Computed values

ordered Cd0.75Mg0.25S0.5Se0.5 (space group #156) by PBEsol+U -> average electron effective mass 0.12 m₀
CdAl4O7 (space group #15) by r²SCAN (remark: doubtful) -> m_h* (harmonic average over directions) 1.649 m₀
Y3In3AlGaN8 (space group Cm), +2.4% uniaxial strain along [001] by r²SCAN+rVV10 -> calculated E_g 1.54 eV
Na2KS3 (space group #38) by PBE -> calculated minimum direct energy gap 1.646 eV
Re2Si (space group #194) by r²SCAN -> D(E) averaged from about 0.2 eV below to about 0.2 eV above E_F 0.882 states/eV per atom
B3 zirconium carbide by WC -> G_H 36.71 GPa, Hill Young's modulus E_H 102.2 GPa, c11 186.8 GPa, c12 144.2 GPa, c44 52.87 GPa [expt.: ZrC (Fm-3m): shear modulus = 166 GPa (polycrystal, 298 K); ZrC (cubic, Fm-3m): Young's modulus = 414 GPa]
zirconium germanate (ZrGeO4) (space group #65) by PBE -> average electron effective mass 0.32 m₀
AgNbWO6 (space group #146) by PBE (remark: doubtful) -> m_h* (harmonic average over directions) 2.144 m₀
MnFe2Al (space group #139), at 12 GPa by r²SCAN -> net spin moment 0.00 μB/atom [expt.: MnFe2Al (L21) at ambient pressure: saturation moment per atom = 0.395 μB (spontaneous magnetisation at 4.2 or 5 K)]
Mg4AlSb (space group #166) by PET-OMAD-S (machine-learned potential) -> formation energy per atom -0.11 eV/atom
norsethite BaMgC2O6 (space group #166), +2.25% biaxial strain in the (10-10) plane by HSE06@PBE -> calculated minimum direct energy gap 6.220 eV
CoPtCu2 (space group #65), on the lattice of CoNiCu2 by PBE -> nearest-neighbor distance averaged over all atoms 2.483 Å, average nearest-neighbor distance at the 12-coordinate Pt site 2.531 Å